DFT results

ZrAl17B36 [R-3m, no. 166] / MS-B86bl / electronic DOS in a window of about ±0.4 eV centered on the Fermi energy: 0.106 states/eV per atom
Ga2SbS4 [I4/m, no. 87] / r2SCAN (remark: doubtful: the average over energy may be far from the value at the Fermi level itself, and can even change the other way) / electronic DOS in a window of about ±0.4 eV centered on the Fermi energy: 0.376 states/eV per atom